Q: What does DFT-r2SCAN give for ZnRh3Y2 [R-3m]?
A: The C11 is 216 GPa, the C12 is 87.2 GPa, the C13 is 104 GPa, the C33 is 238 GPa, the C44 is 31.4 GPa and the C14 is 13.5 GPa.

Task: estimate the DFT-r2SCAN result for FeNdSi2 [Cmcm].
Answer: C11 180 GPa, C12 57.7 GPa, C13 62.7 GPa, C22 185 GPa, C23 77.4 GPa and C33 180 GPa

Q: What does DFT-r2SCAN give for Ga4HfSc [Immm]?
A: The C44 is 84.8 GPa, the C55 is 56.4 GPa and the C66 is 85.5 GPa.

Q: What does DFT-r2SCAN give for ZnRhRuZr [Pmmm]?
A: The C11 is 270 GPa, the C12 is 155 GPa, the C13 is 166 GPa, the C22 is 273 GPa, the C23 is 137 GPa and the C33 is 270 GPa.